Calculated properties

DFT-r2SCAN run on (100) Co2NbZr surface (P21/m), outermost layer ZrNb, subsurface 2 Co finished: specific surface energy = 1.82 J/m^2
DFT-r2SCAN run on ε-Cu3Sn (Pmmn), (100) surface, ending in Cu3Sn over Cu3Sn finished: specific surface energy = 1.00 J/m^2
DFT-r2SCAN run on (10-10) AsCuLi2 surface (P63/mmc), outermost layer a half layer of Cu, subsurface Li2As finished: specific surface energy = 0.76 J/m^2
r2SCAN+rVV10 run on CdBeTe2 (I-42d), (110) surface, ending in Te over CdBe finished: specific surface energy = 0.45 J/m^2
DFT-r2SCAN run on (001) Ag2NiO2Se2Sr2 surface (I4/mmm), outermost layer a half layer of Ag, subsurface Se finished: specific surface energy = 0.83 J/m^2
DFT-r2SCAN run on BaMg6Ag4 (P-6m2), (11-20) surface, ending in Mg2Ag over BaMg2Ag2 finished: specific surface energy = 0.74 J/m^2
DFT-r2SCAN run on (100) NbO4Zr surface (I41md), outermost layer O, subsurface ZrNbO2 finished: specific surface energy = 0.87 J/m^2
DFT-r2SCAN run on (20-1) NiS4V2 surface (C2/m), outermost layer S, subsurface VS finished: specific surface energy = 0.51 J/m^2
DFT-r2SCAN run on Ba3(BO3)P (P63/mmc), (11-24) surface, ending in O over Ba (remark: The ionisation energy lies outside the usual range, so it may be wrong) finished: specific surface energy = 0.65 J/m^2
DFT-r2SCAN run on Fe2AlB2 (Cmmm), (111) surface, ending in B over Fe finished: specific surface energy = 2.32 J/m^2
DFT-r2SCAN run on (011) Ni2Pr2Sn surface (Immm), outermost layer PrNi, subsurface Sn finished: specific surface energy = 1.13 J/m^2
DFT-r2SCAN run on Sc4Ir2Cu (R-3m), (0001) surface, ending in Sc over Ir finished: specific surface energy = 1.16 J/m^2
DFT-r2SCAN run on (110) Au4Yb surface (I4/m), outermost layer Au, subsurface Au and Yb finished: specific surface energy = 1.04 J/m^2
DFT-r2SCAN run on CdMo6S8 (R-3), (11-20) surface, ending in S over S finished: specific surface energy = 0.53 J/m^2
DFT-r2SCAN run on (21-34) Gd6MoO12 surface (R-3), outermost layer GdO2, subsurface Gd4MoO8 finished: specific surface energy = 1.15 J/m^2
DFT-r2SCAN run on (10-11) hcp Hf surface (P63/mmc), outermost layer Hf, subsurface Hf finished: specific surface energy = 1.96 J/m^2
DFT-r2SCAN run on (021) Fe2Si3Zr3 surface (Cmcm), outermost layer ZrFe, subsurface Si finished: specific surface energy = 2.11 J/m^2
r2SCAN+rVV10 run on (010) AgInMgSe3 surface (Cm), outermost layer AgInMgSe3, subsurface AgInMgSe3 finished: specific surface energy = 0.49 J/m^2
DFT-r2SCAN run on (100) BFN2Sr2 surface (Pnma), outermost layer Sr, subsurface F finished: specific surface energy = 1.04 J/m^2
DFT-r2SCAN run on (10-10) C40 Si2Ti surface (P6222), outermost layer a half layer of Ti, subsurface 2 Si finished: specific surface energy = 1.92 J/m^2
r2SCAN+rVV10 run on CuC2N3 (Cmcm), (100) surface, ending in CuC2N3 over CuC2N3 finished: specific surface energy = 0.19 J/m^2
DFT-r2SCAN run on (101) BaNd2O5Pt surface (P4/mbm), outermost layer Nd, subsurface 2 O finished: specific surface energy = 1.31 J/m^2
DFT-r2SCAN run on (001) beta-BFe surface, outermost layer BFe, subsurface BFe finished: specific surface energy = 2.73 J/m^2
DFT-r2SCAN run on HoMnSi (Pnma), (101) surface, ending in HoSi over Ho finished: specific surface energy = 1.37 J/m^2
r2SCAN+rVV10 run on (110) GeS3Si surface (P21/c), outermost layer Ge, subsurface 2 S finished: specific surface energy = 0.27 J/m^2
DFT-r2SCAN run on (101) O5RuSr2 surface (Pnma), outermost layer 2 O, subsurface Sr, O and Sr2RuO3 finished: specific surface energy = 0.49 J/m^2
DFT-r2SCAN run on (10-10) Al2MnNi3 surface (P-3m1), outermost layer NiAl, subsurface MnNi finished: specific surface energy = 2.26 J/m^2
r2SCAN+rVV10 run on Bi10Te3 (R-3m), (10-11) surface, ending in Te over Bi and Bi finished: specific surface energy = 0.53 J/m^2
DFT-r2SCAN run on (001) In6ScY5 surface (Immm), outermost layer Y, subsurface YIn2 finished: specific surface energy = 0.92 J/m^2
DFT-r2SCAN run on (11-20) AlF6Ga surface (R-3), outermost layer 2 F, subsurface F finished: specific surface energy = 0.98 J/m^2
r2SCAN+rVV10 run on (100) As3BiGa4 surface (P-43m), outermost layer a half layer of BiAs, subsurface 2 Ga finished: specific surface energy = 0.85 J/m^2
DFT-r2SCAN run on BaSb2B4O12 (C2/c), (10-1) surface, ending in half a plane of O over half a plane of O, B, half a plane of O, O, O, half a plane of O and B finished: specific surface energy = 0.89 J/m^2